Calculated properties

one CO2 molecule on free-standing monolayer h-BN with a pyrene-shaped 16-atom pore (four fused rings) whose 10 edge atoms are each terminated by one H, the relaxed defect's faces differ, one named the top side / rev-vdW-DF2 on r2SCAN+rVV10 geometries (remark: r2SCAN+rVV10 missed its lab check on the few such cases measured; partly strain, at r2SCAN+rVV10's lattice constant; only a gas that has settled in a well meets a barrier) / saddle-point energy for passage through the sheet, referenced to the gas phase -0.151 eV